Compound; Symmetry; System; Functional; Remark; Result
ZrHfO4; Pc; Y atom occupying a Hf lattice site neighboring a Sr atom occupying a Hf lattice site (Y_{Hf}–Sr_{Hf}), polar orthorhombic phase, Hf and Zr in alternate (001) planes, charge 0, spin 1/2, about C1 symmetry, nucleus: Sr with 8 O at 2.34 to 2.86 Å, part of the defect, 2.45 Å from the atom with the most spin; PBEsol on HSE06 geometries; a lower, rearranged state exists; "⁸⁷Sr quadrupolar coupling constant C_Q -81.5 MHz; local spin population from Voronoi analysis 0.000 electrons"
an intermediate of the gas-phase ligand exchange Rh(acac)(cod) + SiH2Cl2 → RhH(cod) + SiHCl2OC(CH3)(CHC(CH3)(O)); -; "singlet, whose only reacting bonds are the old Rh-O and the new Rh-H, off the path; acac: acetylacetonate, cod: 1,5-cyclooctadiene"; ωB97X-D3(BJ); -; "S − S(separated reactants) at 298 K and 1 bar -173.4 J/(mol K); d(Rh–Si) of the additional bond between the reactants 2.25 Å; Mayer bond order (MBO) of the additional Rh–Si bond linking the reactants 0.95; Hirshfeld partial charge summed over the first reactant's atoms 0.23 e"
single Hf atom on freestanding 1H-MoTe2 monolayer with one Te vacancy in the top Te layer; -; adsorption from the upper side, relaxed; r²SCAN+rVV10; -; "Bader charge on the Hf atom 1.17 e; μ_Hf (Hirshfeld) 0.00 μ_B; M_tot 0.0 μ_B; shortest Hf–Mo distance d_min 2.70 Å"
Si(110), with one H on each top Si atom; -; etch step (*Si)(*SiH)2Si(CH3) + HCl(g) → (*Si)(*SiH)SiCl(CH3) + *SiH2 (HCl breaking the Si-Si chain bond), 1.25 nm² cell; r²SCAN+rVV10; -; "change in surface-normal dipole per cell at the TS vs. the pre-reaction surface (outward positive) -0.66 e Å; Hirshfeld partial charge on the reacting chlorine in the transition state -0.32 e; Hirshfeld partial charge on the reacting hydrogen in the transition state -0.05 e; change Δp in the outward component of the cell's electric dipole moment from the starting surface to the final state with products adsorbed -0.25 e Å"